DFT results

Formula  Space group  Method  Site magnetic moment (max.) [μ_B]  J_s [T]  Energy change from FM to the most stable non-FM ordering [meV per magnetic atom]
CuMg24Ni7O32  P4/mmm  r2SCAN+U  1.64  0.02  -140